* orthorhombic Cd4 Mg1 S4 Se1 (No. 44): r2SCAN meta-GGA directionally averaged hole effective mass (harmonic mean) 0.473 m_0
* cubic Pt3 Ta1 (No. 221), -2% equibiaxial strain in (110): r2SCAN meta-GGA mass density 20.39 g/cc, mean nearest-neighbour (NN) spacing 2.754 Å, minimum first-shell coordination distance d_min of Ta 2.754 Å, maximum first-shell bond length around tantalum 2.908 Å, out-of-plane strain normal to (110) 3.480 %
* monoclinic Co1 Ni3 Sn2 Y4 (No. 8), -0.5% equibiaxial strain in (010): HSE06 hybrid DFT electronic DOS in a window of about ±0.2 eV centered on the Fermi energy 0.408 states/eV per atom, E_strained − E_unstrained 0.393 meV per atom, direction-averaged in-plane stress σip (positive for tension) -0.732 GPa
* rhombohedral In2 O6 Sn1 Sr1 (No. 148), +0.5% equibiaxial strain in (0001): SevenNet-l3i5 (machine-learned potential) V/N 16.3 Å^3/atom
* hexagonal Cr1 Ni1 Sb2 (No. 194): MACE-MPA-0 (machine-learned potential) (remark: not the ground state) lowest zone-center optical phonon frequency (negative if imaginary) 47.81 cm⁻¹
* Fe4Ni5 (I4/mmm): MEAM (force field) (remark: doubtful: the cell is unstable against strain in DFT) elastic modulus C44 96.42 GPa, Poisson's ratio νH in the Hill approximation 0.315, longitudinal wave speed cL in a polycrystal 5.752 km/s, vt (polycrystal) 2.987 km/s, elastic Debye temperature θD 441.8 K
* tetragonal Fe1 Hf4 Zn3 (No. 123), FM state: DFT-LDA electronic DOS in a window of about ±0.4 eV centered on the Fermi energy 0.569 states/eV per atom, spin polarization ratio near the Fermi energy 9.93 %, highest spin magnetic moment among all atomic sites 0.715 μ_B
* orthorhombic Ni2 Y2 Zn1 (No. 71), under +0.75% shear between [100] and [010]: PET-OMat-S (machine-learned potential) E_strained − E_unstrained 0.161 meV per atom, shearing stress 0.374 GPa
* InAl5P2As4 (P3m1), at 1.5 GPa: DFT-LDA electron band mass 0.33 m_0
* Sn2N2BrI (Pmm2): HSE06+D3(BJ) enthalpy of formation -0.24 eV atom⁻¹
* tetragonal Ge2 Pt2 U1 (No. 129): DFT-LDA electronic DOS in a window of about ±0.2 eV centered on the Fermi energy 2.205 states/eV per atom, spin polarization ratio near the Fermi energy 76.99 %, highest spin magnetic moment among all atomic sites 1.985 μ_B
* PbCdSe2 (Pmmn): DFT-LDA calculated Eg^dir 0.632 eV
* WMoS4 (Cm): r2SCAN+rVV10 (remark: doubtful: it includes the strain energy of another functional's geometry) enthalpy of formation -1.02 eV atom⁻¹
* orthorhombic Cu6 Pd2 Sb1 Sn3 (No. 25): MACE-MPA-0 (machine-learned potential) (remark: without LO-TO splitting) highest-frequency Γ mode without LO–TO splitting 231 cm⁻¹
* tetragonal Co4 Nb5 W1 (No. 123), cell parameters taken from Nb₅WMo₄: PET-OMat-S (machine-learned potential) elastic modulus C44 46.97 GPa, Poisson's ratio νH in the Hill approximation 0.373, longitudinal wave speed cL in a polycrystal 5.073 km/s, vt (polycrystal) 2.284 km/s, elastic Debye temperature θD 298.5 K
* orthorhombic Al1 Mn1 Ni1 Rh1 (No. 47): GGA-PBEsol magnetic moment 1.10 μ_B/atom
* tetragonal Ca3 Ga2 O6 (No. 139), +1% strain applied along the [100] axis: GGA-PBEsol V/N 12.2 Å^3/atom
* ZnAuSb (P63mc): GGA-PBEsol electronic DOS in a window of about ±0.2 eV centered on the Fermi energy 0.382 states/eV per atom
* monoclinic C₈H₂I₄O₄ (No. 12), external pressure of 4.5 GPa: DFT-LDA calculated Eg^dir 1.660 eV
* orthorhombic Co1 Cu1 Ni1 Ti1 (No. 47): EAM (force field) (remark: doubtful: it relaxed to a cell whose proportions differ from the given one's by over 8%) lowest zone-center optical phonon frequency (negative if imaginary) 160.4 cm⁻¹
* 2H-SiC (P63mc), started as wurtzite: r2SCAN meta-GGA ΔE relative to P3m1 3.98 meV per atom
* cubic Au1 In2 (No. 225), under +3.6% shear between [001] and [110]: OFR2 (remark: doubtful) E_strained − E_unstrained 1.085 meV per atom
* B2 IrAl (Pm-3m), at 4 GPa: r2SCAN meta-GGA V/N 13.2 Å^3/atom
* monoclinic Cd4 Ge1 O8 Si1 (No. 10), cell parameters taken from Cd₄SnSiO₈: LAK calculated band gap 1.25 eV